YAl3N4 (Cm), La on Al's site, an ordered alloy, on the 2a site with 4 N neighbours at a mean 1.96 Å
functional: r2SCAN meta-GGA
remark: this charge state isn't settled
d$_{NN}$(La–N) at q = +1: 2.30 angstrom
off-center displacement of La (charge state +1): 0.09 angstrom

ordered Ga$_{0.125}$Al$_{0.875}$N (Cm), point defect La$_{Al}$, ordered alloy, Wyckoff position 2a, coordinated by 4 N at an average distance of 1.90 Å
functional: r2SCAN meta-GGA
d$_{NN}$(La–N) at q = +1: 2.25 angstrom
off-center displacement of La (charge state +1): 0.18 angstrom
d$_{NN}$(La–N) at q = 0: 2.28 angstrom
off-center displacement of La (charge state 0): 0.01 angstrom